Crystal	Symmetry	Case	Method	Remark	Formation energy [eV]
intermetallic MgIrCuAl	#216	neutral missing aluminum atom (v$_\text{Al}$), 32-site supercell, all Δμ = 0 relative to the elemental phases	DFT (PBEsol)	doubtful	2.96
Ba2In5Al3	P-4m2	neutral Al vacancy (4-fold site), 30-atom cell, from the pure elements	DFT-LDA	doubtful: it includes the strain energy of another functional's geometry	0.84
iron nickel antimonide (FeNiSb$_{6}$)	#12	neutral missing antimony atom (v$_\text{Sb}$) (site 3 of 4), 32-site supercell, all Δμ = 0 relative to the elemental phases	r2SCAN meta-GGA	-	2.80
sodium lithium tantalum sulfide (Na$_{2}$LiTaS$_{4}$)	#111	neutral missing lithium atom (v$_\text{Li}$), 32-site supercell, all Δμ = 0 relative to the elemental phases	SCAN	doubtful: it includes the strain energy of another functional's geometry	4.07
intermetallic Sc$_{2}$Ru$_{4}$GaAl	#123	neutral missing scandium atom (v$_\text{Sc}$) (site 2 of 2), 32-site supercell, all Δμ = 0 relative to the elemental phases	r2SCAN meta-GGA	-	2.29
yttrium tantalum nitride (YTa$_{2}$N$_{4}$)	#63	neutral carbon interstitial (C$_\text{i}$), 42-site supercell, all Δμ = 0 relative to the elemental phases	DFT (PBEsol)	-	2.79
intermetallic MgCoZn$_{11}$	#2	neutral missing zinc atom (v$_\text{Zn}$) (next to 2 Co and 8 Zn), 26-site supercell, all Δμ = 0 relative to the elemental phases	DFT (PBEsol)	-	0.74
KMgH$_{9}$C$_{2}$O$_{10}$	#2	neutral missing hydrogen atom (v$_\text{H}$) (site 4 of 5), 46-site supercell, all Δμ = 0 relative to the elemental phases	HSE06 hybrid DFT	-	3.22
Pt$_{2}$SnS$_{2}$Se$_{4}$	#12	neutral platinum antisite on the selenium site (Pt$_\text{Se}$) (next to 3 Pt), 27-site supercell, all Δμ = 0 relative to the elemental phases	r2SCAN+rVV10	-	1.67
intermetallic Y$_{2}$Pd$_{4}$GaSn$_{3}$	#115	neutral missing tin atom (v$_\text{Sn}$) (5-fold site), 30-site supercell, all Δμ = 0 relative to the elemental phases	DFT (PBEsol)	-	1.72
intermetallic CaTi$_{2}$Ir$_{3}$	#123	neutral native iridium interstitial (Ir$_\text{i}$), 54-site supercell, all Δμ = 0 relative to the elemental phases	rMS-RPBEl	doubtful: it includes the strain energy of another functional's geometry	3.58
barium strontium telluride (BaSrTe$_{2}$)	#123	neutral strontium antisite on the barium site (Sr$_\text{Ba}$), 32-site supercell, all Δμ = 0 relative to the elemental phases	DFT (PBEsol)	-	0.05
intermetallic RhNi$_{4}$CuAl$_{6}$	#38	neutral nickel antisite on the aluminum site (Ni$_\text{Al}$) (next to 6 Al, 6 Ni and 2 Rh), 24-site supercell, all Δμ = 0 relative to the elemental phases	MACE-MPA-0 (machine-learned potential)	-	1.10
Pb7S3Se3Te	P1	neutral Te-on-Se antisite (site 3 of 3), 28-atom cell, from the pure elements	DFT (PBEsol)	-	0.52
calcium lanthanum yttrium telluride (Ca$_{3}$LaY$_{3}$Te$_{8}$)	#166	neutral tellurium antisite on the calcium site (Te$_\text{Ca}$), 30-site supercell, all Δμ = 0 relative to the elemental phases	r2SCAN meta-GGA	doubtful: the cell, or its vacuum, may be too small for this result	3.03
Rh9Co2Zn	P4/mmm	neutral O interstitial, 48-atom cell, from the pure elements	r2SCAN meta-GGA	-	0.58